formula; space group; method; result
Bi3InBa; Pmn2_1; r2SCAN+rVV10; DOS(EF) (with SOC) 0.52 per eV per atom
Zn3Pd8P2; Cmmm; r2SCAN; "occupation n_4d per Pd atom 9.3; occupied Pd 4d band center relative to the Fermi level -3.43 eV; occupation n_3d per Zn atom 10; occupied Zn 3d band center relative to the Fermi level -7.44 eV; occupation n_3p per P atom 3.5; occupied P 3p band center relative to the Fermi level -5.38 eV"
HgSiPH; P3m1; r2SCAN+rVV10; "H quadrupolar coupling magnitude 0.088 MHz; highest ν_NQR(H) 0.066 MHz"
TmHo2TbN4; P2/m; r2SCAN; "conduction-band density-of-states effective mass 0.55 m_e; Nc at room temperature 1e+19 cm^-3; energy distance from the lowest conduction band to the next 0.00 eV; effective mass of a hole (m*h) 0.49 m_e; valence-band density-of-states effective mass 1.1 m_e; effective density of states at the valence band edge at room temperature 2.9e+19 cm^-3"
Rh4Sn3P; Pm; r2SCAN; "free-carrier plasma energy without interband screening 3.91 eV; smallest principal Drude plasma energy ħω_p 2.21 eV; lowest plasmon frequency 17.56 eV; total solar absorptance of an opaque surface 48 %; VLT (10 nm film) 26 %; width of the photon-energy range with hyperbolic dispersion 0.00 eV"
Tc3Na2O7; P-1; r2SCAN; volume 12.3 Å³/atom
In4Co2Sc5; Pbam; r2SCAN; total magnetic moment per atom 0.00 μ_B/atom
SrBiCuS3; P21/m; r2SCAN; "occupation n_6s per Bi atom 2.0; bismuth 6s band centre (filled states only, valence band top at zero) -10.79 eV; occupation n_6p per Bi atom 2.1; occupation n_3d per Cu atom 9.8; copper 3d band centre (filled states only, valence band top at zero) -1.94 eV; occupation n_3p per S atom 5.0"